DFT results

- Au3Cu2Ag (C2/m): DFT (r2SCAN) theoretical E_gap 0.0 eV
- HfSnSe2Te2 (P3m1): DFT (r2SCAN) theoretical E_gap 0.0 eV